Calculations on SrW2O6 (C2/m) with PET-MAD-S 1.6 (machine-learned potential) yield a minimum optical phonon frequency ω_min at the Γ point (imaginary modes negative) of 83.73 1/cm.
With PBEsol, we obtain for ordered GaP₀.₂As₀.₈ (I4̄m2) a minimum optical phonon frequency ω_min at the Γ point (imaginary modes negative) of 60.49 1/cm.
Calculations on silicon telluride (Si₂Te₃) (P3̄1m) with rVV10 yield a minimum optical phonon frequency ω_min at the Γ point (imaginary modes negative) of 57.73 1/cm.
Calculations on FeCo₅Ni₁₂ (Cmmm) with MEAM (force field) yield a minimum optical phonon frequency ω_min at the Γ point (imaginary modes negative) of 114.0 1/cm.
With PBEsol, we obtain for Zr2NbCN2 (I4/mmm) a minimum optical phonon frequency ω_min at the Γ point (imaginary modes negative) of 169.2 1/cm.
Calculations on Au8In2Ge (Immm) with PET-MAD-S 1.6 (machine-learned potential) yield a minimum optical phonon frequency ω_min at the Γ point (imaginary modes negative) of 29.74 1/cm.
Calculations on SrMg2I6 (C2/m) with SevenNet-l3i5+D3(BJ) (machine-learned potential) yield a minimum optical phonon frequency ω_min at the Γ point (imaginary modes negative) of 26.50 1/cm.
Calculations on Zr4PtAg (P4/mmm) with EAM (force field) yield a minimum optical phonon frequency ω_min at the Γ point (imaginary modes negative) of 67.95 1/cm.
With vdW-DF-C09, we obtain for Li₂TlCl₃ (Immm) a minimum optical phonon frequency ω_min at the Γ point (imaginary modes negative) of 51.45 1/cm.
Calculations on Au₃AgIn₅ (I4̄m2) with PBEsol yield a minimum optical phonon frequency ω_min at the Γ point (imaginary modes negative) of 29.47 1/cm.
Calculations on LaPtPdGa2 (P4/nmm) with PBEsol yield a minimum optical phonon frequency ω_min at the Γ point (imaginary modes negative) of 54.36 1/cm.
Calculations on Ru3Ni (P-6m2) with SevenNet-0 (machine-learned potential) yield a minimum optical phonon frequency ω_min at the Γ point (imaginary modes negative) of 65.92 1/cm.
With PBEsol, we obtain for Sr4S3 (R-3m) a minimum optical phonon frequency ω_min at the Γ point (imaginary modes negative) of 49.72 1/cm.
Calculations on CaS₂O₆ (R3) with rVV10 yield a minimum optical phonon frequency ω_min at the Γ point (imaginary modes negative) of 92.48 1/cm.
With PBEsol, we obtain for Hg₃STe₂ (Cmc2₁) a minimum optical phonon frequency ω_min at the Γ point (imaginary modes negative) of 19.45 1/cm.
With PET-OMat-S (machine-learned potential), we obtain for Ba₂HfS₂Se₂ (I4/mmm) a minimum optical phonon frequency ω_min at the Γ point (imaginary modes negative) of 54.34 1/cm.
Calculations on RhPt₅ (P4/mmm) with PET-MAD-S 1.6 (machine-learned potential) yield a minimum optical phonon frequency ω_min at the Γ point (imaginary modes negative) of 41.60 1/cm.
With PBEsol, we obtain for Ru₂ZnO₆ (P4₂/mnm) a minimum optical phonon frequency ω_min at the Γ point (imaginary modes negative) of 113.2 1/cm.
With PET-OMat-S (machine-learned potential), we obtain for Ga₅N₂PAs₂ (R3m) a minimum optical phonon frequency ω_min at the Γ point (imaginary modes negative) of 44.57 1/cm.
With SevenNet-l3i5+D3(BJ) (machine-learned potential), we obtain for Nb₂Co₂GaSb (I4̄2d) a minimum optical phonon frequency ω_min at the Γ point (imaginary modes negative) of 90.17 1/cm.
With PET-OMat-S (machine-learned potential), we obtain for LaRhP (P6₃/mmc) a minimum optical phonon frequency ω_min at the Γ point (imaginary modes negative) of -65.90 1/cm.
Calculations on InSb₃STe₅ (Cm) with rVV10 yield a minimum optical phonon frequency ω_min at the Γ point (imaginary modes negative) of 31.50 1/cm.
With PET-MAD-S 1.6 (machine-learned potential), we obtain for In₈Al (I4/mmm) a minimum optical phonon frequency ω_min at the Γ point (imaginary modes negative) of 16.24 1/cm.
With PET-MAD-S 1.6 (machine-learned potential), we obtain for AgCuIn₂Bi₂ (F222) a minimum optical phonon frequency ω_min at the Γ point (imaginary modes negative) of 29.83 1/cm.
With PET-MAD-S 1.6 (machine-learned potential), we obtain for Pt₂Ag₃ (R3̄m) a minimum optical phonon frequency ω_min at the Γ point (imaginary modes negative) of 30.50 1/cm.
Calculations on BaIr₂GaSn (P4/nmm) with PBEsol yield a minimum optical phonon frequency ω_min at the Γ point (imaginary modes negative) of 49.97 1/cm.
Calculations on La2AgAs (Cmcm) with PET-MAD-S 1.6 (machine-learned potential) yield a minimum optical phonon frequency ω_min at the Γ point (imaginary modes negative) of 17.67 1/cm.
With PBEsol, we obtain for Ir4Pt5 (I4/mmm) a minimum optical phonon frequency ω_min at the Γ point (imaginary modes negative) of 99.78 1/cm.
With PBEsol, we obtain for Rb₂Li₂PbO₄ (C2/m) a minimum optical phonon frequency ω_min at the Γ point (imaginary modes negative) of 54.55 1/cm.
With PET-OMat-S (machine-learned potential), we obtain for VAgAl₂ (P4/mmm) a minimum optical phonon frequency ω_min at the Γ point (imaginary modes negative) of 71.67 1/cm.
Calculations on CsLiHgF₆ (P312) with PET-MAD-S 1.6 (machine-learned potential) yield a minimum optical phonon frequency ω_min at the Γ point (imaginary modes negative) of 52.01 1/cm.
With PBEsol, we obtain for Hf₄TiC₂N₃ (Immm) a minimum optical phonon frequency ω_min at the Γ point (imaginary modes negative) of 114.3 1/cm.